Relaxed structures from a DFT study of a free-standing (101) film of 8 cation layers cut from polar orthorhombic (Pca21) HfO2; polar axis c, with 1 × (O replaced by N on the positive face and O replaced by F on the negative face) per 36 Å² cell

They can include metastable forms, forms that only their symmetry keeps from distorting, and reference structures, such as a clean host or a free molecule. Many lattices were held, and may come from another functional. Learned potentials proposed many of the starting structures, and made any amorphous part.

A film (1 F, 16 Hf, 1 N and 30 O atoms), relaxed in r2SCAN+rVV10:
48
Lattice="5.0147 0 0 0 7.2581 0 0 0 28.8" pbc="T T F"
N 2.281 2.143 7.023
O 2.551 5.739 7.038
Hf 1.417 4.009 7.214
Hf 1.561 0.275 7.48
O 4.536 3.644 7.552
O 0.156 6.133 7.798
Hf 3.657 2.292 8.813
O 2.766 0.204 9.039
O 0.4 1.266 8.992
O 2.183 3.951 9.015
Hf 3.733 5.521 8.989
O 4.559 3.954 10.048
Hf 1.334 0.354 10.709
O 2.729 2.078 10.734
O 4.64 6.549 10.739
O 2.274 5.632 10.829
Hf 1.328 3.733 10.985
O 0.398 1.989 11.708
Hf 3.674 5.724 12.429
O 2.311 0.207 12.563
O 0.385 4.672 12.647
Hf 3.672 1.837 12.722
O 2.722 3.729 12.681
O 4.665 0.095 13.445
Hf 1.354 3.837 14.323
O 4.666 2.72 14.412
O 2.735 5.615 14.364
O 2.307 1.833 14.486
Hf 1.341 7.219 14.546
O 0.388 5.482 15.282
Hf 3.671 1.973 16.109
O 2.339 3.738 16.15
O 0.384 0.829 16.272
Hf 3.69 5.336 16.308
O 2.772 7.243 16.344
O 4.66 3.571 17.024
Hf 1.413 0.126 17.967
O 2.639 1.961 18.003
O 2.246 5.361 18.061
O 4.756 6.097 18.106
Hf 1.217 3.481 18.287
O 0.346 1.572 18.948
Hf 3.531 5.432 19.587
O 2.789 0.068 19.797
O 4.895 3.94 19.788
Hf 3.695 2.071 19.944
O 2.452 3.704 20.009
F 4.064 1.678 21.777

A film (1 F, 16 Hf, 1 N and 30 O atoms), relaxed in r2SCAN+rVV10:
48
Lattice="5.0147 0 0 0 7.2581 0 0 0 28.8" pbc="T T F"
O 4.642 2.875 7.023
O 2.491 5.678 7.147
O 2.177 2.015 7.182
Hf 1.417 0.125 7.448
Hf 1.07 4.105 7.546
N 0.037 5.9 7.613
Hf 3.667 2.185 8.606
O 2.689 0.185 9.038
O 0.331 1.051 9.018
O 2.464 3.879 9.04
Hf 3.681 5.607 8.999
O 4.959 3.865 9.447
Hf 1.318 0.312 10.7
O 2.763 2.038 10.741
O 4.636 6.442 10.774
Hf 1.407 3.655 10.93
O 2.258 5.58 10.881
O 0.368 1.98 11.636
Hf 3.659 5.701 12.467
O 2.292 0.19 12.578
O 0.322 4.549 12.565
Hf 3.662 1.809 12.701
O 2.711 3.698 12.681
O 4.659 0.075 13.43
Hf 1.317 3.807 14.292
O 4.648 2.678 14.412
O 2.687 5.591 14.369
O 2.282 1.816 14.481
Hf 1.321 7.207 14.548
O 0.329 5.448 15.229
Hf 3.638 1.952 16.102
O 2.299 3.716 16.138
O 0.351 0.799 16.272
Hf 3.656 5.307 16.302
O 2.741 7.22 16.34
O 4.624 3.549 17.021
Hf 1.382 0.104 17.965
O 2.607 1.939 17.999
O 2.213 5.337 18.055
O 4.726 6.069 18.097
Hf 1.185 3.458 18.28
O 0.315 1.548 18.946
Hf 3.501 5.407 19.58
O 2.76 0.044 19.791
O 4.864 3.916 19.783
Hf 3.662 2.049 19.94
O 2.419 3.682 20.002
F 4.016 1.661 21.777

A film (1 F, 16 Hf, 1 N and 30 O atoms), relaxed in r2SCAN+rVV10:
48
Lattice="5.0147 0 0 0 7.2581 0 0 0 28.4" pbc="T T F"
N 2.278 2.109 7.007
O 2.552 5.706 7.017
Hf 1.414 3.977 7.197
Hf 1.558 0.239 7.461
O 4.534 3.605 7.531
O 0.161 6.088 7.786
Hf 3.652 2.257 8.791
O 2.762 0.169 9.02
O 0.392 1.226 8.968
O 2.18 3.918 8.998
Hf 3.73 5.487 8.974
O 4.558 3.919 10.028
Hf 1.328 0.317 10.688
O 2.722 2.046 10.713
O 4.634 6.513 10.725
O 2.271 5.596 10.813
Hf 1.323 3.701 10.969
O 0.39 1.952 11.679
Hf 3.667 5.69 12.42
O 2.306 0.173 12.54
O 0.382 4.642 12.635
Hf 3.665 1.798 12.69
O 2.719 3.693 12.67
O 4.662 0.059 13.427
Hf 1.356 3.813 14.312
O 4.679 2.667 14.372
O 2.73 5.595 14.355
O 2.304 1.793 14.468
Hf 1.331 7.179 14.535
O 0.378 5.445 15.284
Hf 3.694 1.934 16.045
O 2.366 3.723 16.116
O 0.368 0.757 16.255
Hf 3.686 5.305 16.343
O 2.773 7.21 16.362
O 4.694 3.504 16.967
O 2.629 2.001 17.942
Hf 1.392 0.028 17.969
O 2.282 5.315 18.109
O 4.787 5.98 18.172
Hf 1.196 3.544 18.275
O 0.325 1.493 18.91
O 2.703 0.112 19.71
Hf 3.588 1.97 19.687
O 4.844 3.771 19.742
Hf 3.604 5.369 19.778
O 2.43 3.602 20.063
F 4.392 6.1 21.393
